Computed values

Formula, Theory, Remark, Result
MoN(CO) adsorbed on the Mo(110) surface, rev-vdW-DF2, -, Mo-N bond length within the adsorbate 2.04 Å
MoO(HCl)(NH2)Cl on Mo/N-terminated β-Mo2N(001), rev-vdW-DF2, "some starts fell apart, so it may be short-lived", Mo-N bond length within the adsorbate 2.14 Å; N-H bond length within the adsorbate 1.02 Å; Mo-O bond length within the adsorbate 1.83 Å